Simulation summary

We ran r²SCAN+rVV10 on La4NiSb5 [P21/c] and found that its density is 6.63 g/cm³, its energy above competing phases is 35 meV/atom, its cohesive energy is 4.82 eV/atom and its states at Fermi level is 0.22 per eV per atom.

When MnCoB2 [Amm2] is calculated with DFT (r2SCAN), the volume is 8.2 Å³ per atom.

We ran hybrid DFT (HSE06) on Be4As2S [P3m1] and found that its theoretical band gap is 1.10 eV.

We ran r²SCAN+rVV10 on PrZrCl7 [Pc] and found that its formation energy is -2.40 eV per atom.